Simulation summary

wurtzite GaN (P63mc), Fe on Ga's site next to Sn on Ga's site, charge 0, spin 2, about Cs symmetry, nucleus: Ga with 4 N at 1.92 to 1.96 Å, 3.08 Å from the atom with the most spin, mean of 2 alike by r²SCAN on HSE06 geometries (remark: the isotropic part lacks core polarization; in a test radical the isotropic part was over 25% off the all-electron value) => Fermi contact term for ⁶⁹Ga 7.96 MHz, anisotropic part (A∥ − a_iso)/2 of the ⁶⁹Ga hyperfine interaction 0.72 MHz